MoO2Cl2(ads) on freestanding ML-MoS2, associative (non-dissociative) adsorption at 0.72 nm⁻² / RPA@PBEsol//r2SCAN+rVV10 (remark: not checked against measurements) / Ead (negative values indicate attraction to the surface) -0.38 eV
amorphous Si3N4 with 4.3 NH2 and 4.3 NH per nm², bis(ethylcyclopentadienyl)ruthenium adsorbed on a full inhibitor layer of benzoic acid (bound by PhCOOH + NH2* → C7H5O2* + NH3; 4.3 per nm²), less one molecule per cell,, 1.16 nm² cell / transition-state theory on rev-vdW-DF2//r2SCAN+rVV10 (remark: not checked against measurements; one patch of a glass that a learned potential made; the slab has a lower form; with estimated vibrations) / Arrhenius activation energy for molecular desorption (250 °C) 0.60 eV / log10 of the molecular desorption rate constant in s⁻¹ at 150 °C 11.1 / log10 of the molecular desorption rate constant in s⁻¹ at 250 °C 12.5
gas-phase dissociative ionization e⁻ + Zr(NH2)3(NMe2) → Zr(NH2)3⁺ + NMe2 + 2 e⁻ / ωB97M-V//ωB97X-D3(BJ) (remark: not checked against measurements) / thermochemical threshold Eth(0 K) 9.45 eV
SiO2(101) (α-cristobalite, single SiOH: 4.9 nm⁻²), C atom (in a molecule with no bond to the surface; bonded to 2 C and Si) of intact adsorbed SiPh(OMe)3, surface coverage 0.61 nm⁻² / PBEsol ΔSCF on r2SCAN+rVV10 geometries (remark: not checked against measurements) / core-level C 1s binding-energy shift (relative to C bonded to 2 C and Si in gaseous SiPh(OMe)3) 0.74 eV